Computed values

Al3In3PSb5 (space group P3m1)
functional: MACE-MPA-0 (machine-learned potential)
formation energy from the elements: -0.15 eV atom⁻¹

H4PdSr2 (space group I4/mmm)
functional: GGA-PBEsol
lowest optical phonon frequency at Γ (imaginary shown as negative): 93.12 1/cm

Cl3Cs2IPb (space group I4mm)
functional: GGA-PBEsol
mean high-frequency relative permittivity: 3.494
n_∞ (orientational average): 1.869

RbKAgTiOF5 (space group Imm2)
functional: SCAN
remark: doubtful: it includes the strain energy of another functional's geometry
formation energy from the elements: -2.94 eV atom⁻¹